- Si(OSiH3)2(OH)–OH molecule in water, prior to attack on the bond marked by the dash: B3LYP-D4/C-PCM interatomic distance r(Si-O) for the bond to the departing group 1.636 Å
- gas-phase dissociation tBuF → tBu + F, parent molecule: tert-butyl fluoride: B2GP-PLYP-D3(BJ)//ωB97X-D3(BJ) (remark: not checked against measurements) bond cleavage energy at 0 K 4.86 eV
- P21/c monoclinic phase of Hf0.5Zr0.5O2 with Gd dopants on 12.5% of cation sites and Nb co-dopants on 12.5%, zero pressure, one Hf12Zr12Gd4Nb4O64 SQS: r2SCAN+rVV10 (remark: not checked against measurements) polycrystalline bulk modulus in the Hill approximation 151 GPa, polycrystalline shear modulus in the Hill approximation 89 GPa
- N_O defect in a-In-Ga-O (In/Ga = 1/1): HISS (remark: a learned potential made the glass; not checked against measurements, and a related check on crystals missed) site-to-site variation (standard deviation) of the +1/-1 defect level 0.39 eV, standard deviation σ of the site-resolved (+1/-1) charge-state transition levels referenced to the valence-band maximum 0.41 eV
- amorphous In2O3 (a-In2O3), O atom (bonded to 4 In at 2.11 to 2.29 Å), undefected host, quenched structure no. 3: HSE06 on r2SCAN geometries (remark: such values missed their lab check; a learned potential made the glass; the sign means little, as η is near 1) ¹⁷O quadrupole coupling constant (C_Q) 2.93 MHz
- wurtzite ZnO with Cd on 25% of the cation sites, stress-free, one quasi-random Zn36Cd12O48 cell, uniform polarization reversal through the layered hexagonal structure: r2SCAN+rVV10 (remark: not checked against measurements) polarization switching barrier 93.7 meV per formula unit, total energy change on polarization reversal with the dopant configuration frozen 0.9 meV per formula unit, Psp (half the switching charge along c) 79.0 μC/cm2
- reaction Co(iPr-amd)* → Co(CH3CH(CH2)NC(CH3)NCH(CH3)CH3)* + H* on Co(0001), iPr-amd: N,N'-diisopropylacetamidinate: optB88-vdW//rev-vdW-DF2 (remark: the same calculation in rev-vdW-DF2 missed its lab check) activation energy from the adsorbed reactant 0.99 eV
- α-GeSe (space group Pnma), Ti on Ge's site: r2SCAN+rVV10 with HSE06 band edges (remark: this method missed its lab check on levels) ZPL (e⁻ capture at q = +1) 0.73 eV
- pseudomorphic Al on Rh(110): RPBE (remark: the same calculation in r2SCAN+rVV10 missed its lab check on wetting) formation energy per atom of monolayer 1 relative to the unstrained bulk metal (negative = wetting) -1.88 eV, layer 2 addition energy per atom, relative to the equilibrium bulk metal -0.11 eV, layer 3 addition energy per atom, relative to the equilibrium bulk metal -0.20 eV, formation energy of the first monolayer per unit area, from the bulk metal and the bare substrate -2.87 J m⁻², energy released per atom on forming the first monolayer from free gas-phase atoms (positive if exothermic) 5.04 eV, energy per atom for the first ML to go subsurface, under the outermost substrate layer 0.02 eV
- Mo_6 cluster on the clean MgO(100) surface, lowest-energy flat-lying configuration: r2SCAN+rVV10 (remark: the program warned about an electronic state; the flat form isn't level) minimum intra-cluster Mo-Mo bond length 2.08 Å, shortest interatomic distance to O in the surface 2.14 Å, total Bader charge of the cluster -0.33 e, ms of the cluster (Hirshfeld, net) 1.8 μ_B, E_adh (vs. isolated cluster at its as-adsorbed geometry, positive if bound) 5.78 eV
- interstitial H in amorphous In-Ga-Zn-O with an In:Ga:Zn atomic ratio of 3:1:1, in charge state +1, bonded as H–O(Zn)2(In) with O–Zn 1.96, 2.06 Å and O–In 2.22 Å, next O 1.82 Å from H: r²SCAN (remark: a learned potential made the glass; this method's wavenumbers just missed their lab check) harmonic O-H stretching frequency 3360 cm^-1, r(O–H) 0.984 Å, net atomic charge of H from Bader analysis 0.61 e
- reaction HCOOH* + F* → HCOO* + HF* on Mo(110) precovered with 10.7 F per nm², lateral cell area: 1.12 nm²: RPBE//rev-vdW-DF2 (remark: the layer has a lower arrangement that the search missed; the layer rearranges into a higher form than its reference, and a lower one may exist) transition-state energy relative to that on the clean surface, both referenced to the gas phase 0.80 eV
- LaSi2 (space group I41/amd), stoichiometric crystal: r2SCAN + transition-state theory with r2SCAN vibrations (remark: this method missed its lab check on diffusion in compounds; leaves out a mechanism that could be faster; a lower path may exist) Arrhenius activation energy of the c-axis mass-transport diffusion coefficient of complete formula units (not a tracer coefficient) at 300 °C 3.35 eV, log10 Dc of whole formula units (Dc in cm²/s, net transport along c, not tracer) at 100 °C -45.3, log10 Dc of whole formula units (Dc in cm²/s, net transport along c, not tracer) at 300 °C -29.5, log10 Dc of whole formula units (Dc in cm²/s, net transport along c, not tracer) at 400 °C -25.1, pre-exponential term of the formula-unit diffusion coefficient for net transport in the c direction (not a tracer diffusivity) 1 cm²/s, activation volume of the effective mass-transport diffusion coefficient of complete formula units, non-tracer, ∥ c 1.87 atomic volumes
- gaseous Ge(hmds), name: (bis(trimethylsilyl)amido)germanium: ωB97M-V//ωB97X-D3(BJ) (remark: not checked against measurements) vertical ionization energy 6.07 eV, ionization energy (adiabatic) 5.63 eV, EA_vert 0.40 eV, adiabatic electron affinity 0.79 eV, first VDE of the corresponding monoanion 1.06 eV
- amorphous silicon nitride with 20 at.% incorporated H (SiN:H, simulated as Si44N62H26), one H2O molecule: r2SCAN+rVV10 (remark: not checked against measurements; the glass is a bond-switching model; for the intact gas, which may also react with the glass; may be too low, as a cell with no path isn't counted; in some cells the gas reacts beyond the saddle) median permeation activation energy EP (4 cells, maximum along the most favorable pathway through the glass, measured from the free gas) 1.28 eV, zero-point-corrected permeation barrier (maximum along the most favorable pathway through the glass, referenced to the isolated gas-phase species, median of 4 simulation cells) 1.38 eV, diffusion energy barrier ΔE_diff (top of the easiest pathway through the glass, with the lowest-energy site as zero), median value for 4 cells 2.03 eV, median ZPE-corrected diffusion barrier over 4 cells, from the most stable site to the highest point of the easiest path through the amorphous network 2.03 eV
- H-covered AlN(0001)-2×2 with N adatoms, reaction Al(CH3)3(g) + H* → Al(CH3)2* + CH4(g) (exchange with a surface group; the molecule's C atom bonds to the surface group's H atom, and the rest of the molecule stays on the surface) at a surface N adatom, 1.00 nm² cell: RPBE//r2SCAN+rVV10 (remark: not checked against measurements) adsorption energy prior to reaction, negative for binding -0.61 eV, energy change on going from the separated reactants to the separated products -0.83 eV, E(adsorbed products) − E(separated reactants), before desorption -0.73 eV, energy needed to release the adsorbed product into the gas phase -0.10 eV
- indium gallium zinc oxide (space group R3m, no. 160), Sb dopant on a Ga site (Sb_Ga), ordered cell, q = +2, no phonon-electron scattering, n_def = 1e20 cm⁻³, isotropic average: r2SCAN + T-matrix and Boltzmann transport (remark: this method missed its lab check on dopants that give free carriers; the defect's scattering is probably a little low; the real, disordered material conducts heat much less well) lattice thermal conductivity at room temperature with defect scattering from force-constant changes only 22.6 W/m·K
- loss of one H atom from adsorbed C2H2 to the Ru(0001) surface, leaving CHC* and H*: rev-vdW-DF2 breaking C-H bond distance at the TS 1.59 Å, rigid-slab imaginary frequency at the first-order saddle point, given as a positive number 917 cm^-1, q_ads(TS), net Bader charge -0.71 e, ZPE difference between transition state and initial state -0.14 eV
- gas-phase ion-pair formation e⁻ + Co(OMe) → Co⁺ + OCH3⁻ + e⁻: CCSD(T)//ωB97X-D3(BJ) (remark: not checked against measurements; a ground state's spin is unsure) 0 K thermochemical limit for the reaction 9.08 eV
- β-Si3N4(0001) with 6.0 NH2 and 6.0 NH per nm², band of the torsion of CH3 bonded to N (the lower in wavenumber of 2 such; one mode per cell) at the reacting site after the step N-H* + HfCp(NMe2)3 → N-Hf(C5H5)(NMe2)2* + HNMe2, 1.5 nm² cell: r2SCAN+rVV10 (remark: such values missed their lab check in r2SCAN+rVV10; the product may have lower forms; less sure, as it couples to atoms that were held) harmonic frequency ω 308 cm^-1, harmonic frequency with H replaced by D 224 cm^-1
- reaction Al(C2H5)2(dmap)* → Al(C2H5)(dmap)* + C2H5* on Al-terminated θ-CuAl2(001), dmap: 1-dimethylamino-2-propoxide: optB88-vdW//rev-vdW-DF2 (remark: the same calculation in rev-vdW-DF2 missed its lab check; the barrier may be far too high, as the path may not begin at the reactant's lowest pose) activation energy from the adsorbed reactant 1.03 eV, ETS − E(gas-phase reactant) -0.90 eV
- gas-phase reaction BH3 → BH + H2: r2SCAN-D4//ωB97M-V (remark: the same calculation in ωB97M-V missed its lab check on main-group barriers; the saddle lies below the separated products) activation enthalpy of an individual reaction step at 298 K 356.9 kJ/mol
- oxygen-deficient antipolar Pbca ZrO2 with cation fractions of 3.12% Al and 3.12% Sc compensated by vacancies at 1.56% of the oxygen positions, zero pressure, one Zr30AlScO63 SQS: HSE06 on r2SCAN+rVV10 geometries (remark: not checked against measurements) E_HOMO − E_HOMO(polar Pca2_1 phase), anion-aligned -0.12 eV, conduction-band offset relative to the polar Pca21 phase (anion-aligned) 0.10 eV
- gaseous Co(CO)2(NO)(CNMe), name: dicarbonyl(methyl isocyanide)(nitrosyl)cobalt: ωB97M-V//ωB97X-D3(BJ) (remark: spin-contaminated) Co 3d AO contribution to the ionized MO (vertical ionization) 76 %, C 2s AO contribution to the ionized MO (vertical ionization) 6 %, C 2p AO contribution to the ionized MO (vertical ionization) 6 %, N 2p AO contribution to the ionized MO (vertical ionization) 5 %, O 2p AO contribution to the ionized MO (vertical ionization) 4 %, hole-orbital RMS radius (vertical ionisation) 1.2 Å
- bare W(110), O atom (bonded to 3 W of the surface) of reacted CO2 (split into CO (on W) and O (on W)), coverage 0.88 per nm²: RPBE ΔSCF on r2SCAN+rVV10 geometries (remark: its lab check passed, but had no case like this; other products may be lower) binding energy of the O 1s photoemission line (zero at the Fermi level, calibrated using one measured line) 530.64 eV
- amorphous SiO2 with a surface F density of 4.1 nm⁻², reaction Ru(tmm)(CO)3 → Ru(tmm)(CO)2* + CO (Ru(tmm)(CO)3 = tricarbonyl(trimethylenemethane)ruthenium), slab cell with a surface area of 1.45 nm²: ωB97M-V//r2SCAN+rVV10 (remark: r2SCAN+rVV10 missed its lab check on barriers; a lower path may exist; one patch of a glass that a learned potential made; the slab has a lower form) activation barrier from the adsorbed state 1.97 eV, energy of the transition state with respect to the separated reactants 1.23 eV
- the gas-phase reaction SnCl3(OEt) → SnCl3 + OEt: a collision-limit estimate on r2SCAN-D4//PBE0-D3(BJ) (remark: not checked against measurements) log10(k∞,max/s⁻¹) at 200 °C -10.7, log10(k∞,max/s⁻¹) at 300 °C -5.4, log10(k∞,max/s⁻¹) at 400 °C -1.7
- elementary step Al(CH3CH(CH2)CH3)3F* → Al(CH3CH(CH2)CH3)2F* + CH3CH(CH2)CH3* over the Al–Ir-terminated (110) surface of IrAl: optB88-vdW//rev-vdW-DF2 (remark: this method puts whole depositions too far uphill; a bond is so stretched that an adsorbate may be little more than its pieces) ΔE_rxn (species adsorbed separately) -0.92 eV
- gaseous SiCl2(OH)⁻, singlet, anion of: dichloro(hydroxo)silicon: ωB97X-D3(BJ) charge on the Si atom from Hirshfeld population analysis (HPA) -0.02 e, per-atom Cl Hirshfeld charge -0.36 e, Hirshfeld charge of the hydroxo ligand -0.25 e
- a-TiO2 with an OH site density of 4.1 sites/nm², reaction O-H* + HfCpCl3 → O-HfCl3* + CpH (HfCpCl3 = trichloro(cyclopentadienyl)hafnium), 1.46 nm² supercell, gas pressure 10 Pa: transition-state theory on optB88-vdW//r2SCAN+rVV10 (remark: r2SCAN+rVV10 missed its lab check on sticking probabilities; one patch of a glass that a learned potential made; with estimated vibrations) log₁₀ of the net reaction rate per surface site (s⁻¹) at 150 °C, side reactions ignored 1.4, log₁₀ of the net reaction rate per surface site (s⁻¹) at 250 °C, side reactions ignored 3.2, log₁₀ of the net reaction rate per surface site (s⁻¹) at 350 °C, side reactions ignored 2.6, log₁₀ of the net reaction rate per surface site (s⁻¹) at 450 °C, side reactions ignored 1.9
- reaction Ti(CH3CH(CH3)O)4* → Ti(CH3CH(CH3)O)3* + CH3CH(CH3)O* on Al-terminated γ-TiAl(110): RPBE//rev-vdW-DF2 activation energy from the adsorbed reactant 0.67 eV, ETS − E(gas-phase reactant) 0.14 eV
- substitutional N at the O site in a-InGaZnO with In:Ga:Zn = 4:1:1, at an O site with original In–O bond lengths of 2.14, 2.18, 2.24 and 2.40 Å: HSE06 (relaxed in HSE06) (remark: a learned potential made the glass; not checked against measurements, and a related check on crystals missed; one site in one model) effective two-electron correlation energy (U_eff) 0.00 eV